First-principles data

| compound | space group | theory | remark | average electron effective mass [mₑ] |
|---|---|---|---|---|
| NaLiCu2Br4 | I222 | GGA-PBEsol | doubtful: it relaxed to a cell whose proportions differ from the given one's by over 8% | 0.59 |
| RbKNa4H6 | C2/m | r2SCAN+D4 | - | 0.67 |